Calculations on Pd5Mn (Cmmm) with HSE yield a lowest optical phonon at the zone centre (negative if imaginary) of 119.0 cm⁻¹.

Calculations on AgSr2LaSe4 (P2/m) (same cell size and shape as NaSr2LaSe4) with r²SCAN yield a lowest optical phonon at the zone centre (negative if imaginary) of -34.68 cm⁻¹, a mean electronic relative permittivity of 5.824 and a long-wavelength refractive index (mean over directions) of 2.413.